Calculated properties

Formula & Symmetry & Case & Method & Result \\
\hline
CoGa$_2$ & P2$_1$/m & Ga-site Al (11-fold site), 1 out of 24 & r²SCAN+SOC & density of states within about 0.4 eV of the Fermi level 0.372 states/eV per atom \\
La$_2$PtSe & R$\bar{3}$m & Se-site Cl, 1 out of 7 & r²SCAN+SOC & density of states within about 0.4 eV of the Fermi level 0.672 states/eV per atom \\
In5N2As3 & Cm & Si substituting for N, 1 in 6 & DFT-r2SCAN & density of states within about 0.4 eV of the Fermi level 0.189 states/eV per atom \\
Ta$_7$Mo & C2/m & Ta-site Nb (next to 8 Ta), 1 out of 28 & rMS-RPBEl & density of states within about 0.4 eV of the Fermi level 1.186 states/eV per atom \\
ZrRh$_8$Sb$_2$ & Immm & - & r²SCAN+SOC & density of states within about 0.4 eV of the Fermi level 0.752 states/eV per atom \\
Cr$_2$Ir$_9$Ni & P4/mmm & neutral Cr-site vacancy, supercell size: 48 atoms & DFT-PBEsol & density of states within about 0.4 eV of the Fermi level 0.992 states/eV per atom; spin polarisation near the Fermi level 4.65 %; largest spin moment on one atom 0.979 μB \\
NbWS$_4$ & R3m & neutral Nb antisite on the W site (site 1 of 2), supercell size: 36 atoms & optB88-vdW & density of states within about 0.4 eV of the Fermi level 0.464 states/eV per atom \\
rutile WO2 & P42/mnm & - & DFT-PBEsol & density of states within about 0.4 eV of the Fermi level 0.310 states/eV per atom \\